Calculated properties

(110) PdTa₅ surface (P4/mmm, #123), 7.0 Å thick layer by DFT-LDA (remark: doubtful: it includes the strain energy of another functional's geometry) => surface energy 2.90 J m⁻²
(100) Pt₅Sn surface (C2/m, #12), 8.3 Å thick layer by HISS (remark: doubtful: it includes the strain energy of another functional's geometry) => surface energy 1.89 J m⁻²
SrZrPI (R3m), (11-20) surface, 4.0 Å film by HSE06 hybrid DFT (remark: doubtful: it includes the strain energy of another functional's geometry) => surface energy 0.63 J m⁻²
(100) CN₂O₃Ti₆ surface (C2/m, #12), 6.4 Å thick layer by HSE12 (remark: doubtful: it includes the strain energy of another functional's geometry) => surface energy 1.47 J m⁻²
(110) Nowotny–Juza lithium zinc arsenide surface, 4.2 Å thick layer by r2SCAN meta-GGA => surface energy 0.51 J m⁻²
MgOsO4 (Cmmm), (010) surface, 6.5 Å film by HSE06 hybrid DFT (remark: doubtful: it includes the strain energy of another functional's geometry) => surface energy 0.68 J m⁻²
(010) ordered CsCuS₀.₅Se₀.₅ surface (Amm2, #38), 5.4 Å thick layer by r2SCAN+SOC (remark: doubtful: it includes the strain energy of another functional's geometry) => surface energy 0.21 J m⁻²
(001) BaGe₆Ir₄ surface (I-42m, #121), 13.4 Å thick layer by HSE12 (remark: doubtful: it includes the strain energy of another functional's geometry) => surface energy 1.15 J m⁻²
(110) Ir₂Rh surface (P4/mmm, #123), 7.6 Å thick layer by MACE-MPA-0 (machine-learned potential) => surface energy 2.70 J m⁻²
(001) AlAu₅Pd₆ surface (Immm, #71), 18.7 Å thick layer by r2SCAN+SOC (remark: doubtful: it includes the strain energy of another functional's geometry) => surface energy 1.26 J m⁻²
CaYPt2 (P4/mmm), (110) surface, 9.8 Å film by r2SCAN meta-GGA => surface energy 1.01 J m⁻²
(110) AgCu₅ surface (Amm2, #38), 5.5 Å thick layer by AM05 (remark: doubtful: it includes the strain energy of another functional's geometry) => surface energy 1.94 J m⁻²
CdZn2S3 (R3m), (11-20) surface, 5.8 Å film by r2SCAN+D4 => surface energy 0.58 J m⁻²
(100) ordered Hg₀.₂Zn₀.₈S₀.₂Te₀.₈ surface (Imm2, #44), 6.4 Å thick layer by HSE06 hybrid DFT => surface energy 0.28 J m⁻²
(100) B₂Fe₂N₃Y₃ surface (I4/mmm, #139), 5.1 Å thick layer by DFT (PBEsol) => surface energy 2.55 J m⁻²
NaYTl2Cl6 (R-3), (11-20) surface, 15.0 Å film by r2SCAN+SOC (remark: doubtful: it includes the strain energy of another functional's geometry) => surface energy 0.28 J m⁻²
(100) In₅La₆Zn surface (Cmmm, #65), 8.2 Å thick layer by SOGGA (remark: doubtful: it includes the strain energy of another functional's geometry) => surface energy 0.96 J m⁻²
(10-10) C₂NTaTi₂ surface (P-3m1, #164), 8.0 Å thick layer by MACE-MPA-0 (machine-learned potential) => surface energy 3.20 J m⁻²
(10-10) Bi₂PTi₆ surface (P-62m, #189), 6.3 Å thick layer by MACE-MPA-0 (machine-learned potential) => surface energy 1.10 J m⁻²
(110) Ba₅Bi₅Ga₂ surface (C2/m, #12), 4.5 Å thick layer by DFT-LDA (remark: doubtful: it includes the strain energy of another functional's geometry) => surface energy 0.70 J m⁻²
(10-10) Al₃La₃RhSn₂ surface (P-62m, #189), 19.3 Å thick layer by HSE06 hybrid DFT (remark: doubtful: it includes the strain energy of another functional's geometry) => surface energy 0.89 J m⁻²
(11-20) Co₂Cu₃Ni surface (P3m1, #156), 4.9 Å thick layer by HSE06 hybrid DFT (remark: doubtful: it includes the strain energy of another functional's geometry) => surface energy 1.59 J m⁻²
TmNi2P2 (I4/mmm), (100) surface, 3.8 Å film by PBEsol+U => surface energy 1.42 J m⁻²
(10-10) Au₂Pt surface (P-3m1, #164), 12.2 Å thick layer by PET-OMat-S (machine-learned potential) => surface energy 1.04 J m⁻²